r²SCAN run on Au2 Mg1 Zr2 (P4/mbm, #127) finished: electric field gradient Vzz at Mg = 0.87 ×10²¹ V/m², EFG asymmetry (Mg) = 0.00, magnitude of the Mg quadrupole coupling constant = 4.18 MHz, highest Mg NQR frequency = 1.25 MHz, electric field gradient Vzz at Zr = 6.33 ×10²¹ V/m², EFG asymmetry (Zr) = 0.47
r²SCAN run on Au1 Sn2 Sr2 Zn1 (P-6m2, #187) finished: electric field gradient Vzz at Sr = -0.68 ×10²¹ V/m², EFG asymmetry (Sr) = 0.00, magnitude of the Sr quadrupole coupling constant = 5.02 MHz, highest Sr NQR frequency = 0.837 MHz, electric field gradient Vzz at Zn = 8.42 ×10²¹ V/m², EFG asymmetry (Zn) = 0.00
r2SCAN+U run on Ba1 Co2 O8 P2 (R-3, #148) finished: electric field gradient Vzz at Ba = 10.8 ×10²¹ V/m², EFG asymmetry (Ba) = 0.00, magnitude of the Ba quadrupole coupling constant = 61.4 MHz, highest Ba NQR frequency = 30.7 MHz, electric field gradient Vzz at Co = 10.7 ×10²¹ V/m², EFG asymmetry (Co) = 0.00
r2SCAN+rVV10 run on Pd1 S4 Se2 V2 (C2/m, #12) finished: electric field gradient Vzz at V = 2.86 ×10²¹ V/m², EFG asymmetry (V) = 0.16, magnitude of the V quadrupole coupling constant = 3.60 MHz, highest V NQR frequency = 0.769 MHz, electric field gradient Vzz at Se = -15.3 ×10²¹ V/m², EFG asymmetry (Se) = 0.13
r2SCAN+U run on TiRuF6 (R-3) finished: electric field gradient Vzz at Ti = -0.85 ×10²¹ V/m², EFG asymmetry (Ti) = 0.00, magnitude of the Ti quadrupole coupling constant = 5.05 MHz, highest Ti NQR frequency = 1.08 MHz, electric field gradient Vzz at Ru = 1.19 ×10²¹ V/m², EFG asymmetry (Ru) = 0.00
r2SCAN+U run on F6 K1 Mo1 Na1 (P-31c, #163) finished: electric field gradient Vzz at F = 7.47 ×10²¹ V/m², EFG asymmetry (F) = 0.47
r2SCAN+rVV10 run on Ag2 Ca1 Cl9 Cs3 (P-3m1, #164) finished: electric field gradient Vzz at Ag = -0.53 ×10²¹ V/m², EFG asymmetry (Ag) = 0.00, electric field gradient Vzz at Ca = -0.54 ×10²¹ V/m², EFG asymmetry (Ca) = 0.00, magnitude of the Ca quadrupole coupling constant = 0.535 MHz, highest Ca NQR frequency = 0.115 MHz
r2SCAN+rVV10 run on C7H12ClCuN5O6 (P-1, #2) finished: electric field gradient Vzz at Cu = -12.0 ×10²¹ V/m², EFG asymmetry (Cu) = 0.53, magnitude of the Cu quadrupole coupling constant = 64.1 MHz, highest Cu NQR frequency = 33.5 MHz, electric field gradient Vzz at Cl = 10.1 ×10²¹ V/m², EFG asymmetry (Cl) = 0.17